Computed values

HfO2 [Pca21], Sc on Hf's site next to Si on Hf's site, charge -2, spin 1/2, about C1 symmetry, nucleus: O with 3 Hf at 2.07 to 2.18 Å, 2.58 Å from the atom with the most spin; HSE06 (remark: the electron may be partly the host's own); integrated p spin density inside the atomic PAW sphere 0.014 electrons
aluminum nitride (AlN), Ge_Al-S_N complex, charge -1, spin 1/2, about Cs symmetry, nucleus: N with 4 Al at 1.86 to 1.91 Å, 3.16 Å from the atom with the most spin; HSE06; integrated p spin density inside the atomic PAW sphere 0.019 electrons
alpha-aluminium oxide, Na_Al center, charge +1, spin 3/2, about C3 symmetry, nucleus: O with 3 Al at 1.86 to 1.96 Å and 1 Na at 2.12 Å, with the most spin, mean of 3 alike; HSE06 (remark: the ground state is unsure); integrated p spin density inside the atomic PAW sphere 0.524 electrons
m-zirconium oxide, Y_Zr-Y_Zr complex, charge -1, spin 1/2, about C1 symmetry, nucleus: O with 3 Zr at 2.06 to 2.17 Å, 2.69 Å from the atom with the most spin; HSE06 (remark: this charge is never the stable one); integrated p spin density inside the atomic PAW sphere 0.066 electrons